DFT results

In2YAlN4 in P3m1
functional: PBE
electron effective mass: 0.13 electron masses

α-MgSO4, -1.5% biaxial strain parallel to (001), zero out-of-plane strain
functional: rev-vdW-DF2
electron effective mass: 0.49 electron masses

ordered In0.75Al0.25P in Cm
functional: r²SCAN+D3(BJ)
electron effective mass: 0.12 electron masses

MoSeTe in P-6m2
functional: optB88-vdW
electron effective mass: 0.75 electron masses

rutile GeO2, +1.6% [100] uniaxial strain
functional: PBEsol
electron effective mass: 0.22 electron masses

TlSe-type TlInTe2, +1.5% [100]/[001] shear strain
functional: PBE
electron effective mass: 0.17 electron masses

W4SeTe7 in P3m1, -3% uniaxial strain along [1-100]
functional: revTPSS
electron effective mass: 0.44 electron masses

InAl2AsP2 in Cm
functional: r2SCAN
remark: doubtful
electron effective mass: 0.34 electron masses

Ga4BAs5 in R3m
functional: LAK
remark: doubtful: the gap is so narrow that the bands may be inverted
electron effective mass: 0.08 electron masses

Zr3Si3N8 in C2
functional: r2SCAN
electron effective mass: 0.72 electron masses

ordered In0.5Al1.5O3 in R-3
functional: r2SCAN
electron effective mass: 0.39 electron masses

alpha-quartz SiO2 in P3221, +0.5% biaxial strain in the (0001) plane
functional: PBE
remark: doubtful: the differences between the cells may be largely numerical noise or rounding
electron effective mass: 0.54 electron masses
experiment: SiO2 (amorphous): electron mass = 0.5 m_e (film, tunnelling effective mass, thermally grown thin oxide, Fowler-Nordheim tunnelling)

InGaAlP3 in Cm, (100) biaxial strain, ε = +0.8%
functional: PBEsol
remark: doubtful
electron effective mass: 0.35 electron masses

Pd3Nb2Se8 in Pbam, under 1.5 GPa pressure
functional: PBEsol
electron effective mass: 0.51 electron masses

LaHfNO2 in Pmma
functional: mBJ
electron effective mass: 2.00 electron masses

ScGaAl2N4 in Pm
functional: PBEsol
electron effective mass: 0.31 electron masses

CdHg2Zn3S6 in Cm
functional: PBEsol
electron effective mass: 0.10 electron masses

CuInW2O8 in C2/c
functional: PBEsol
remark: doubtful
electron effective mass: 1.31 electron masses

AgInSeS in I212121, in the AgGaSeS lattice
functional: LAK
electron effective mass: 0.15 electron masses

AlGa3P4 in P-43m, +2.4% biaxial strain in the (001) plane
functional: WC
electron effective mass: 0.31 electron masses

HgTe in P3221
functional: GLLB-SC
electron effective mass: 0.46 electron masses
experiment: HgTe (zincblende, F-43m): electron mass = 0.03 m_e (300 K, density-of-states)

ordered AlSe0.5S0.5 in Pmn21
functional: PBE
electron effective mass: 0.88 electron masses

Sc2Se3 in Pnma
functional: r2SCAN
electron effective mass: 0.58 electron masses

InNbC2 in P63mc, (0001) biaxial strain, ε = -4.5%
functional: PBEsol
remark: doubtful
electron effective mass: 0.34 electron masses

ordered Ba0.5Ca0.5TiO3 in P4/mmm, -1% [001] uniaxial strain
functional: PBE
electron effective mass: 0.59 electron masses

Pb3HfTi2O9 in Cm
functional: LAK
remark: doubtful
electron effective mass: 0.97 electron masses

AlN
functional: r²SCAN+D4
electron effective mass: 0.31 electron masses

HfSi4C5 in R3m
functional: PBE
electron effective mass: 0.94 electron masses

ordered W0.5Mo0.5Se1.5Te0.5 in P3m1
functional: PBE+D3(BJ)
remark: doubtful
electron effective mass: 0.78 electron masses

Ge3Si3N8 in R3, +3% shear strain between [0001] and [11-20]
functional: PBEsol
electron effective mass: 0.36 electron masses

Cs2CdSe2O6 in R-3m, +1.5% biaxial strain parallel to (10-10), zero out-of-plane strain
functional: PBE
electron effective mass: 0.62 electron masses

Sr2OTe in R-3m
functional: LDA
electron effective mass: 0.39 electron masses